First-principles data

formula, symmetry, theory, result
NaMoIn2F6, "Fm-3m, No. 225", MVS, net magnetic moment μ 0.3 Bohr magnetons per atom
Sc2YAlN4, "P3m1, No. 156", SevenNet-l3i5 (machine-learned potential), lowest zone-center optical phonon frequency (negative if imaginary) 108.0 cm⁻¹
Ca2Li2HfSe5, "C2/m, No. 12", GGA-PBEsol, ΔHf -1.6 eV/atom
HfZrTiSSe5, P1, HSE06+D3(BJ), mixing energy relative to Hf2ZrSSe5 and ZrTi2SSe5 in the Cm structure 8.020 meV/atom